Calculated properties

MoCl5 adsorbed on a full inhibitor layer of butylphosphonic acid (bound by BuPO3H2 + OH* → PC4H10O3* + H2O; 3.4 per nm²), less one molecule per cell, on a-SiO₂ slab with 4.1 surface OH per nm² (1.45 nm² slab cell, gas phase at 10 Pa) was studied in transition-state theory on rev-vdW-DF2//r²SCAN+rVV10 (remark: not checked against measurements; one patch of a glass that a learned potential made; the slab has a lower form; with estimated vibrations), where its log10 θ_mol,eq (fractional, non-reactive) at 400 °C equals -2.5.
Within transition-state theory on rev-vdW-DF2//r²SCAN+rVV10, chlorotrimethylsilane adsorbed on NH₂/NH-terminated amorphous Si₃N₄ (4.3 NH₂/nm², 4.3 NH/nm²) (1.16 nm² slab cell, gas phase at 10 Pa) (remark: not checked against measurements; one patch of a glass that a learned potential made; the slab has a lower form) is found to have a log10 θ_mol,eq (fractional, non-reactive) at 250 °C of -7.8.
Within transition-state theory on rev-vdW-DF2//r²SCAN+rVV10, bis(tert-butylimido)bis(dimethylamido)molybdenum adsorbed on clean Ru(0001) (1.57 nm² slab cell, gas phase at 10 Pa) (remark: this method missed its lab check on desorption) is found to have a log10 θ_mol,eq (fractional, non-reactive) at 250 °C of 0.0.
Within transition-state theory on r²SCAN+rVV10, 1,3-dimethylimidazol-2-ylidene adsorbed on a-Al₂O₃ slab with 7.2 surface OH per nm² (1.11 nm² slab cell, gas phase at 10 Pa) (remark: not checked against measurements; one patch of a glass that a learned potential made; the slab has a lower form) is found to have a log10 θ_mol,eq (fractional, non-reactive) at 250 °C of 0.0.
Within transition-state theory on optB88-vdW//r²SCAN+rVV10, (cyclopentadienyl)tris(dimethylamido)hafnium adsorbed on a full inhibitor layer of trimethylamine (bound by NMe3 → C3H8N* + ½ H2; 3.4 per nm²) on clean W(110) (1.48 nm² slab cell, gas phase at 10 Pa) (remark: not checked against measurements; with estimated vibrations) is found to have a log10 θ_mol,eq (fractional, non-reactive) at 250 °C of -7.7.